First-principles data

Calculations on a (111̄)-oriented manganese(II) metaphosphate surface [No. 15] (top layer O, then Mn (out of MnO), O (out of PO), PO₂, O, O, P₂O (out of P₂O₂) and O, from the bulk band edges) with r2SCAN+U yield an ionisation energy of 7.64 eV.

With HSE06, we obtain for a (101)-oriented CaF₈SrZn₂ surface [No. 82] (top layer F, then Zn, from the bulk band edges) an ionisation energy of 9.86 eV.

With HSE06, we obtain for a (010)-oriented AgAsF₇ surface [No. 62] (top layer 2 F, then AgAsF₃, from the bulk band edges) an ionisation energy of 10.32 eV.

With r2SCAN+rVV10, we obtain for the (101) surface of C5H10N7NaO2 [P-1] (ending in H2O over N, from the bulk band edges) an ionisation energy of 7.15 eV.

Calculations on the (010) surface of alpha-RuP4 [P21/c] (ending in P over P and Ru, from the bulk band edges) with r2SCAN yield an ionisation energy of 5.44 eV.

With r2SCAN, we obtain for a (101̄0)-oriented La₆S₁₄Ti₃ surface [No. 143] (top layer S, then S, La, TiS and S, from the bulk band edges) an ionisation energy of 4.35 eV.

With r2SCAN+rVV10, we obtain for the (20-1) surface of C6H2Cl3OTl [C2/c] (ending in HCl (out of TlHOCl) over C, C, Cl (out of HCl), C, C, H (out of HCl), C, C, TlO (out of TlHOCl) and Cl, from the bulk band edges) an ionisation energy of 5.51 eV.

Calculations on a (100)-oriented Tutton salt Rb₂Ni(SeO₄)₂·6H₂O surface (top layer O, then O and RbH₃, from the bulk band edges) with HSE06 yield an ionisation energy of 7.70 eV.

Calculations on a (001)-oriented Al₂Cu₂SeTe₃ surface [No. 5] (top layer Cu, then Te, from the bulk band edges) with r2SCAN+rVV10 yield an ionisation energy of 4.93 eV.

Calculations on the (103) surface of LiErO2 [I41/amd] (ending in Er over O, from the bulk band edges) with r2SCAN (remark: 4f levels left out) yield an ionisation energy of 4.23 eV.

Calculations on a (001)-oriented C₁₄H₁₆CdN₂O₆S surface [No. 15] (top layer H, then 2 O, from the bulk band edges) with r2SCAN+rVV10 yield an ionisation energy of 6.11 eV.

Calculations on the (011) surface of Y3SbO7 [Cmcm] (ending in O over 2 O, from the bulk band edges) with r2SCAN yield an ionisation energy of 6.42 eV.